Computed values

Crystal  System  Functional  Remark  Result
W-site In in amorphous WN  average over sites  PBEsol on r²SCAN geometries  not checked against measurements; a learned potential made the glass; only 2 sites gave a value; sites were chosen for an easy hop of the host's atom  barrier to hop into a neighbouring W vacancy 0.18 eV
W-site Ir in amorphous W₃₆Si₁₄N₅₀  average over sites  DFT (r2SCAN)  not checked against measurements; a learned potential made the glass; some hops don't start from their lowest state; some hops end in hardly any well; the glass settled further at some sites; sites were chosen for an easy hop of the host's atom  barrier to hop into a neighbouring W vacancy 1.29 eV
W-site Na in amorphous W₂C  average over sites  RPBE on r²SCAN geometries  not checked against measurements; a learned potential made the glass; some hops end in hardly any well; only 2 sites gave a value; sites were chosen for an easy hop of the host's atom  barrier to hop into a neighbouring W vacancy 0.16 eV; activation energy of the vacancy hop relative to W's own (barrier difference less binding) -0.62 eV
W-site Zr in amorphous W₂N  average over sites  DFT (r2SCAN)  not checked against measurements; a learned potential made the glass; some hops end in hardly any well; some hops don't start from their lowest state; sites were chosen for an easy hop of the host's atom  barrier to hop into a neighbouring W vacancy 0.67 eV
W-site Ir in amorphous Ru₄₆W₂₈N₂₆  average over sites  DFT (r2SCAN)  not checked against measurements; a learned potential made the glass; some hops end in hardly any well; only 2 sites gave a value; sites were chosen for an easy hop of the host's atom  barrier to hop into a neighbouring W vacancy 1.34 eV; activation energy of the vacancy hop relative to W's own (barrier difference less binding) 0.08 eV
W-site Y in amorphous W₂N  average over sites  RPBE on r²SCAN geometries  not checked against measurements; a learned potential made the glass; only 2 sites gave a value; sites were chosen for an easy hop of the host's atom  barrier to hop into a neighbouring W vacancy 0.60 eV; activation energy of the vacancy hop relative to W's own (barrier difference less binding) -2.46 eV
W-site Ir in amorphous W₄N  average over sites  PBEsol on r²SCAN geometries  not checked against measurements; a learned potential made the glass; other atoms move most in some hops; sites were chosen for an easy hop of the host's atom  barrier to hop into a neighbouring W vacancy 0.75 eV
Be on W's site in amorphous WN  mean over sites  DFT (r2SCAN)  not checked against measurements; a learned potential made the glass; only 1 site gave a value; sites were chosen for an easy hop of the host's atom  barrier to hop into a neighbouring W vacancy 0.34 eV
W-site Si in amorphous W₂N  average over sites  RPBE on r²SCAN geometries  not checked against measurements; a learned potential made the glass; some hops end in hardly any well; sites were chosen for an easy hop of the host's atom  barrier to hop into a neighbouring W vacancy 1.24 eV
W-site Au in amorphous WN  average over sites  RPBE on r²SCAN geometries  not checked against measurements; a learned potential made the glass; only 2 sites gave a value; sites were chosen for an easy hop of the host's atom  barrier to hop into a neighbouring W vacancy 0.26 eV
W-site Al in amorphous WN  average over sites  PBEsol on r²SCAN geometries  not checked against measurements; a learned potential made the glass; only 2 sites gave a value; sites were chosen for an easy hop of the host's atom  barrier to hop into a neighbouring W vacancy 0.17 eV
W-site Mg in amorphous WN  average over sites  RPBE on r²SCAN geometries  not checked against measurements; a learned potential made the glass; other atoms move most in some hops; some hops end in hardly any well; only 2 sites gave a value; sites were chosen for an easy hop of the host's atom  barrier to hop into a neighbouring W vacancy 0.10 eV; activation energy of the vacancy hop relative to W's own (barrier difference less binding) -0.79 eV
W-site Ir in amorphous WN  average over sites  DFT (r2SCAN)  not checked against measurements; a learned potential made the glass; sites were chosen for an easy hop of the host's atom  barrier to hop into a neighbouring W vacancy 0.99 eV
W-site P in amorphous W₂N  average over sites  PBEsol on r²SCAN geometries  not checked against measurements; a learned potential made the glass; some hops end in hardly any well; only 2 sites gave a value; sites were chosen for an easy hop of the host's atom  barrier to hop into a neighbouring W vacancy 1.53 eV
Ag on W's site in amorphous W36Si14N50  mean over sites  PBEsol on r²SCAN geometries  not checked against measurements; a learned potential made the glass; some hops end in hardly any well; the glass settled further at some sites; sites were chosen for an easy hop of the host's atom  barrier to hop into a neighbouring W vacancy 0.48 eV
B on W's site in amorphous WN  mean over sites  PBEsol on r²SCAN geometries  not checked against measurements; a learned potential made the glass; only 2 sites gave a value; sites were chosen for an easy hop of the host's atom  barrier to hop into a neighbouring W vacancy 0.96 eV
W-site Li in amorphous W₂N  average over sites  RPBE on r²SCAN geometries  not checked against measurements; a learned potential made the glass; sites were chosen for an easy hop of the host's atom  barrier to hop into a neighbouring W vacancy 0.34 eV
W-site K in amorphous WN  average over sites  DFT (r2SCAN)  not checked against measurements; a learned potential made the glass; only 1 site gave a value; sites were chosen for an easy hop of the host's atom  barrier to hop into a neighbouring W vacancy 0.31 eV; activation energy of the vacancy hop relative to W's own (barrier difference less binding) -0.78 eV
W-site Au in amorphous W₂N  average over sites  RPBE on r²SCAN geometries  not checked against measurements; a learned potential made the glass; some hops end in hardly any well; only 2 sites gave a value; sites were chosen for an easy hop of the host's atom  barrier to hop into a neighbouring W vacancy 0.34 eV; activation energy of the vacancy hop relative to W's own (barrier difference less binding) -1.25 eV
W-site Be in amorphous W₂N  average over sites  PBEsol on r²SCAN geometries  not checked against measurements; a learned potential made the glass; some hops end in hardly any well; sites were chosen for an easy hop of the host's atom  barrier to hop into a neighbouring W vacancy 0.90 eV
W-site Ta in amorphous W₂N  average over sites  DFT (r2SCAN)  not checked against measurements; a learned potential made the glass; some hops don't start from their lowest state; sites were chosen for an easy hop of the host's atom  barrier to hop into a neighbouring W vacancy 1.23 eV
W-site Ta in amorphous W₄N  average over sites  RPBE on r²SCAN geometries  not checked against measurements; a learned potential made the glass; sites were chosen for an easy hop of the host's atom  barrier to hop into a neighbouring W vacancy 0.59 eV
W-site Cu in amorphous W₅₀Si₂₀N₃₀  average over sites  RPBE on r²SCAN geometries  not checked against measurements; a learned potential made the glass; the glass settled further at some sites; sites were chosen for an easy hop of the host's atom  barrier to hop into a neighbouring W vacancy 0.34 eV
W-site Ag in amorphous W₂N  average over sites  PBEsol on r²SCAN geometries  not checked against measurements; a learned potential made the glass; some hops end in hardly any well; only 2 sites gave a value; sites were chosen for an easy hop of the host's atom  barrier to hop into a neighbouring W vacancy 0.57 eV; activation energy of the vacancy hop relative to W's own (barrier difference less binding) -0.75 eV
W-site Ru in amorphous WN  average over sites  DFT (r2SCAN)  not checked against measurements; a learned potential made the glass; sites were chosen for an easy hop of the host's atom  barrier to hop into a neighbouring W vacancy 0.72 eV
W-site Zn in amorphous WN  average over sites  PBEsol on r²SCAN geometries  not checked against measurements; a learned potential made the glass; only 1 site gave a value; sites were chosen for an easy hop of the host's atom  barrier to hop into a neighbouring W vacancy 0.08 eV